First-principles data

| Compound | Space group | Case | Theory | Remark | ΔE without ZPE vs. the lowest-energy r2SCAN site (O next to 6 V and 2 N) [eV] |
|---|---|---|---|---|---|
| V2N (divanadium nitride) | P-31m, trigonal | interstitial oxygen atom (O(i)), alternative low-energy site, O kicks out a host N atom and occupies its site, coordinated by 6 V and 1 N, 0.17 Å from the nearest ideal N position, with host N displaced off-lattice | RPBE on rescaled r2SCAN geometries | not checked against measurements | 0.08 |